{"compound": "gaseous Pt(C2Me2)(CO)2", "system": "name: (2-butyne)dicarbonylplatinum", "method": "ωB97X-D3(BJ)", "Hirshfeld charge on the Pt atom [e]": 0.17, "Hirshfeld charge on the 2-butyne ligand [e]": -0.12, "Hirshfeld charge on each carbonyl ligand [e]": -0.03}
{"compound": "gaseous PtCl2(cod)⁺", "system": "doublet, cation of: dichloro(1,5-cyclooctadiene)platinum", "method": "ωB97X-D3(BJ)", "Hirshfeld charge on the Pt atom [e]": 0.44, "Hirshfeld charge on each Cl atom [e]": 0.00, "Hirshfeld charge on the 1,5-cyclooctadiene ligand [e]": 0.57, "Hirshfeld spin population on the Pt atom": 0.00, "Hirshfeld spin population on each Cl atom": 0.49, "Hirshfeld spin population on the 1,5-cyclooctadiene ligand": 0.02}